Computed values

formula, symmetry, theory, remark, heat of formation [eV atom⁻¹]
Ti2Nb3ZrN6, P3m1, rev-vdW-DF2, doubtful: it includes the strain energy of another functional's geometry, -1.56
RuCoAl2, "P4/mmm, no. 123", SCAN, doubtful: it includes the strain energy of another functional's geometry, -0.77
Li7Cr5O12, "C2/m, no. 12", PBE+U, -, -2.32
CsLiNb2Se6, "R32, no. 155", DFT-PBE, -, -0.72